{"formula": "rhombohedral Hg2Zn3Se2Te3", "sg": "R3m, #160", "case": "(11-20) surface plane, 8.6 Å film", "xc": "hybrid DFT (HSE06)", "surface energy [J/m^2]": 0.21}
{"formula": "CaZnSO", "sg": "Pmm2", "xc": "optB88-vdW+U", "me* [m0]": 0.36}
{"formula": "orthorhombic Zr5In3", "sg": "Fmmm, #69", "case": "(1 1 0) surface plane, 12.7 Å film", "xc": "DFT (PBEsol)", "surface energy [J/m^2]": 1.49}
{"formula": "triclinic ordered PbS0.5Te0.5", "sg": "P1, #1", "case": "substitutional P impurity at the S site (site 2 of 3), 1 in 6", "xc": "hybrid DFT (HSE06)", "remark": "doubtful: it includes the strain energy of another functional's geometry", "energy of substitution [eV]": 1.89}
{"formula": "MnO2", "sg": "Fd-3m", "xc": "PBEsol+DMFT", "remark": "not the ground state", "calculated band gap [eV]": 2.17, "observed": "MnO2 (phase not stated): band gap = 0.25 eV"}
{"formula": "orthorhombic Hf3Nb3B4", "sg": "Amm2, #38", "xc": "mBEEF", "enthalpy of formation [eV atom⁻¹]": -0.55}
{"formula": "tetragonal MgSn3", "sg": "I4/mmm, #139", "case": "neutral vacancy on the Mg sublattice, 32-atom cell", "xc": "AM05", "density of states N(E) averaged over approximately EF ± 0.4 eV [states/eV per atom]": 0.522}
{"formula": "monoclinic Mg2RhAl4Ge2", "sg": "C2/m, #12", "case": "neutral vacancy on the Ge sublattice, 36-atom cell, from the pure elements", "xc": "SCAN", "remark": "doubtful: it includes the strain energy of another functional's geometry", "formation energy E_f [eV]": 1.72}
{"formula": "KNaCd2Sb2", "sg": "P-3m1", "xc": "WC", "calculated band gap [eV]": 0.00}
{"formula": "trigonal RuCd2C6N6", "sg": "P-31m, #162", "case": "substitutional Ga impurity at the Cd site, 1 in 6", "xc": "MS-PBEl", "total spin magnetic moment of the cell [μB]": 1, "largest local magnetic moment (spin contribution) [μB]": 0.373}
{"formula": "tetragonal zinc cyanamide", "sg": "I-42d, #122", "case": "(1 1 0) surface plane, 12.4 Å film", "xc": "hybrid DFT (HSE06)", "calculated direct gap Eg,dir [eV]": 4.826}
{"formula": "ZrTiSe3Te", "sg": "P3m1", "case": "Hf substituting for Ti, 1 in 4", "xc": "HSE06+D3(BJ)", "energy of substitution [eV]": -0.53}